DFT results

Task: estimate the r2SCAN meta-GGA result for CsK3S2 (space group Fmmm).
Answer: energy relative to the P-4m2 order -2.343 meV/atom

Q: What does r2SCAN-L give for La2Ni2SnSiN2 (space group P4mm)?
A: The formation energy is -0.97 eV per atom.

Task: estimate the PET-OMAD-S (machine-learned potential) result for 2H-NbS2 (remark: doubtful: it includes the strain energy of another functional's geometry).
Answer: formation energy -1.12 eV per atom
As measured, NbS2 (phase not stated) has a formation enthalpy of -356 kJ/mol, or -1.23 eV/atom (298.15 K).

Q: What does DFT (PBEsol) give for TiCoIrCu (space group P4_222, No. 93) (keeping the TiCoIrAl lattice)?
A: The net magnetic moment is 0.14 μB per atom.

Q: What does DFT (PBEsol) give for V4TiC5 (space group R-3m, No. 166) (under 1.5 GPa pressure)?
A: The volume is 8.9 Å³ per atom.

Task: estimate the DFT-LDA result for CuBiSeTe (space group R-3m, No. 166).
Answer: theoretical smallest direct gap 0.297 eV

Task: estimate the MACE-MPA-0 (machine-learned potential) result for Sr2SnGeO6 (space group C2/m, No. 12).
Answer: lowest optical phonon at the zone centre (negative if imaginary) 64.67 cm⁻¹

Task: estimate the HSE06 hybrid DFT result for PbCdSe2 (space group I-42d, No. 122) (remark: doubtful: the cell is unstable against strain in DFT).
Answer: elastic constant C11 49.43 GPa, elastic constant C12 39.14 GPa, elastic constant C13 37.70 GPa, elastic constant C33 42.30 GPa and elastic constant C44 -0.83 GPa

Task: estimate the WC result for AlGaSSe2 (space group Cm, No. 8) (Cm site ordering, fraction of unlike pairs = 71%) (remark: doubtful: it includes the strain energy of another functional's geometry).
Answer: energy relative to the Cc order -0.140 meV/atom

Q: What does r2SCAN meta-GGA give for cubic CsPbBr3 (space group Pm-3m) (+1% uniaxial strain along [110], other dimensions held) (remark: doubtful: differences from other cells or methods may come from unequal k-meshes, smearings or other settings)?
A: The mean electron effective mass is 0.23 electron masses.

Q: What does OFR2 give for FeCo3B4 (space group Pm, No. 6) (uniaxially strained by -0.75% along [010])?
A: The net magnetic moment is 0.12 μB per atom.

Q: What does MGGAC give for ScCr2AlO6 (space group R3) (-0.8% uniaxial strain along [0001])?
A: The largest spin moment on one atom is 2.869 μB.

Q: What does DFT (PBEsol) give for Hf2Nb2B3 (space group C2/m, No. 12) (-1% (001) biaxial strain)?
A: The density of states within about 0.2 eV of the Fermi level is 0.474 states/eV per atom, the energy relative to the unstrained cell is 3.285 meV/atom and the mean in-plane stress, positive in tension is -3.386 GPa.

Task: estimate the HSE06 hybrid DFT result for YScCO (space group P6_3mc, No. 186) (keeping the YAlCO lattice).
Answer: theoretical smallest direct gap 2.552 eV and median energy of the optical transitions 5.354 eV

Q: What does r2SCAN meta-GGA give for RhAu4 (space group Immm)?
A: The volume is 16.7 Å³ per atom.

Task: estimate the MEAM (force field) result for TiCo7 (space group P-6m2) (-0.75% biaxial strain in the (0001) plane).
Answer: energy relative to the unstrained cell 1.488 meV/atom and mean in-plane stress, positive in tension -2.830 GPa